First-principles data

Within r2SCAN, an O atom (bonded to 3 Ga; 3.99 Å from the defect) at interstitial H (charge +1; as a hydroxyl; nearest metals Ga at 2.2 Å, Ga at 2.3 Å, Ga at 2.6 Å, Ga at 2.9 Å and Ga at 2.9 Å) in amorphous Ga2O3 (remark: not checked against measurements; a learned potential made the glass; includes a lasting rearrangement of the glass; without the cell's charged background, about 0.2 eV higher per unit of positive charge; with the core hole its sign may differ) is found to have an initial-state chemical shift of the O 1s binding energy from its mean in the defect-free film of 0.16 eV and an initial-state ΔBE(O 1s) vs. the same atom without the defect of 0.06 eV.
Within r²SCAN ΔSCF on HSE06 geometries, an O atom (bonded to 1 Ga at 1.97 Å and 2 Hf at 2.05 to 2.08 Å; 0.6 Å into the amorphous HfO2 from the interface) in a stack of HfO2-on-GaAs heterostructure with (110) substrate orientation (remark: atoms' shifts narrowly missed their lab check; one small model of the interface) is found to have an O 1s core-level shift with respect to the mean binding energy in the a-HfO2 interior of -0.15 eV.
Within scalar-relativistic r²SCAN, a pair of neutral V and Tc atoms in vacuum (lowest electronic state found, head-on collision, vs. center-of-mass energy) (remark: not checked against measurements) is found to have a minimum approach distance at an energy of 300 eV of 0.794 Å, a minimum approach distance at an energy of 1000 eV of 0.588 Å and a minimum approach distance at an energy of 3000 eV of 0.406 Å.
The reaction O-H* + Hf(NMe2)4 → O-Hf(NMe2)3* + HNMe2 (Hf(NMe2)4 = tetrakis(dimethylamido)hafnium) at a full inhibitor layer of trimethoxy(phenyl)silane (bound by SiPh(OMe)3 + H* → SiC8H11O2* + CH4O; 2.1 per nm²) on amorphous SiO2 with 4.1 OH/nm² (1.45 nm² of surface per supercell) was studied in optB88-vdW//r²SCAN+rVV10 (remark: not checked against measurements; one patch of a glass that a learned potential made; the slab has a lower form; the top may be a constrained point on the way into the layer), where its ETS relative to the separated reactants equals -0.44 eV and its ETS − EIS, with the adsorbed state as initial state (IS) equals 0.70 eV.
An In atom (bonded to 5 O; 3.04 Å from the defect) at an O vacancy (charge 0; the missing O was bonded to 3 In; nearest metals In at 1.9 Å, In at 2.0 Å, In at 3.0 Å, Zn at 3.3 Å and In at 3.6 Å) in reduced-density amorphous InGaZnO4 (ρ = 4.75 g cm⁻³) was studied in HSE06 on r²SCAN geometries (remark: such values missed their lab check, which had only other elements; a learned potential made the glass), where its indium-115 quadrupolar coupling C_Q equals 427 MHz.
Within r2SCAN, the (31-42) twin boundary in hcp Ru is found to have a nearest-neighbour Ru–Ru spacing (minimum) of 2.36 Å.
Phosphorus at an interstitial site in wurtzite zinc monoxide was studied in r2SCAN (remark: a lower state may be missing; the spin is unsure), where its no. of unpaired electrons for defect charge +1 equals 0.0, its no. of unpaired electrons for defect charge 0 equals 1 and its P site-projected magnetic moment inside the PAW augmentation sphere, defect charge 0 equals 0.30 Bohr magnetons.
Within LAK on r²SCAN geometries, a Zn atom (neighbours O at 1.92, 1.98 and 2.02 Å; H at 1.72 Å; nearest metal Ga at 2.96 Å; 1.72 Å from the defect) at an O vacancy holding one H (charge 0; as H on metal; the missing O was bonded to 1 Ga and 3 Zn; nearest metals Ga at 1.7 Å, Zn at 2.0 Å, Zn at 2.0 Å, Zn at 2.2 Å and Zn at 3.1 Å) in amorphous GaZnO_x (Ga/Zn = 1/5) (remark: not checked against measurements; a learned potential made the glass; the isotropic part lacks core polarization; this form is never the stable one in HSE06) is found to have an isotropic HFCC of ⁶⁷Zn of 9.6 MHz, a principal ⁶⁷Zn hyperfine coupling constant of smallest magnitude of 7.8 MHz, a principal value of A(⁶⁷Zn) with the second-largest magnitude of 8.6 MHz and a largest-magnitude principal component of the zinc-67 hyperfine interaction of 12.4 MHz.